| Crystal | Space group | Method | non-SOC r2SCAN band gap [eV] |
|---|---|---|---|
| Rb₂AgBrF₈ | Immm | r2SCAN | 1.47 |
| Sr₂ZnSe₃ | Pnma | r2SCAN | 2.45 |